First-principles data

Ba2Ca(O2)3 in Immm was studied in DFT-HSE06, where its calculated Eg equals 3.93 eV.
Lu2In in P63/mmc was studied in DFT-PBE, where its magnetic moment equals 0.00 μB per atom.
Ra2ScAlO5 in Imma, #74 was studied in DFT-r2SCAN, where its calculated density equals 7.15 g/cm^3 and its E_coh equals 6.01 eV atom⁻¹.
Within DFT-r2SCAN, ZrCuSn in Pnma is found to have a calculated density of 8.13 g/cm^3, a signed distance to the hull of all other phases (positive above) of -28 meV per atom, an E_coh of 4.71 eV atom⁻¹ and an electronic DOS g(EF) of 0.39 per eV per atom.
CsZr2TeS3 in I4/mmm, #139 was studied in r2SCAN+rVV10, where its calculated density equals 4.59 g/cm^3 and its E_coh equals 5.10 eV atom⁻¹.
Within r2SCAN+rVV10, In2GaAlO6 in P-6m2, #187 is found to have a ΔEf of -2.32 eV atom⁻¹.
Within VASP (r2SCAN), +0.4%-strained GaAs with Ge impurities at a density of 1.5×10¹⁴ cm⁻³ (remark: the next with an even envelope) is found to have an energy separation to the next level of 16.3 meV.
aluminum-doped 4H-SiC with a doping concentration of 10^16 cm⁻³, grown at 2200 °C and anion share 1 was studied in our DFT code (r2SCAN), where its log10 of the hole concentration in cm⁻³ equals 15.93, its acceptor energy level equals 0.160 eV and its supersaturation of the dopant equals -2.98 eV.
GaAs subjected to +0.55% strain with Zn impurities at a density of 2×10¹³ cm⁻³ was studied in VASP (r2SCAN), where its binding energy (BE) equals 21.5 meV, its rms radial extent equals 4.36 nm and its temperature of free-carrier freeze-out equals 31.4 K.
AlSb:Ge ([Ge] = 10^19.7 cm⁻³, growth temperature 900 °C, anion share 0) was studied in VASP (PBEsol with hybrid band edges), where its log10 of the hole concentration in cm⁻³ equals 19.37, its common logarithm of the solubility per cubic centimeter equals 20.16 and its supersaturation of the dopant equals -0.117 eV.
Within r2SCAN+rVV10, Ag2WS4 in I-42m, #121 is found to have a calculated density of 5.23 g/cm^3, a signed distance to the hull of all other phases (positive above) of 106 meV per atom and an E_coh of 4.19 eV atom⁻¹.
AgAuSc2O4 in R-3m was studied in DFT-HSE06, where its average volume per atom equals 13.8 Å3/atom.
Within our DFT code (PBEsol), Si: the Si(001) surface with 1 Al and 3 H added, structure 838195 is found to have a ΔE vs. initial structure of -0.12 eV.
Within DFT-PBEsol, WCoP in Pnma, #62 (compare: mixture) is found to have a GGA-PBEsol bandgap Eg of 0.00 eV.
Within DFT-r2SCAN, LaNiSn2 in Cmcm is found to have an average volume per atom of 23.6 Å3/atom.
In knocked out of InP was studied in DFT-PBEsol, where its relaxation volume per defect pair equals -6.17 Å^3.
The (110) surface of MoPt2-type VPt2 in Immm was studied in DFT-PBE, where its E_vac − EF equals 5.11 eV.
TmCu4Ag in F-43m, #216 was studied in DFT-r2SCAN, where its average volume per atom equals 14.5 Å3/atom.
Within r2SCAN+rVV10, Ta2N2Se in P-3m1, #164 is found to have a magnetic moment of 0.00 μB per atom.
Within r2SCAN+rVV10, SrRh2Sb2 in I4/mmm, #139 is found to have a calculated density of 7.93 g/cm^3, a signed distance to the hull of all other phases (positive above) of 31 meV per atom, an E_coh of 4.57 eV atom⁻¹ and an electronic DOS g(EF) of 0.59 per eV per atom.
40 nm P-doped Si (4.6×10²⁰ cm⁻³) on In-doped Si (1×10¹⁸ cm⁻³) after annealing at 1125 °C for 0.0011 s was studied in VASP (r2SCAN) with the Fermi model, where its sheet resistance equals 147 Ω/sq and its active doping level at the surface equals 23.0 10¹⁹ cm⁻³.
Within DFT-r2SCAN, NbCo2Ni in Ama2, #40 is found to have a magnetic moment of 0.00 μB per atom.
The (111) surface plane of La2Ni2In in Cmmm, #65 (non-spin-polarized) was studied in DFT-r2SCAN, where its surface energy σ equals 0.92 J/m2.
Within DFT-r2SCAN, the (100) surface of ScCu3 in I4/mmm is found to have an E_vac − EF of 3.72 eV.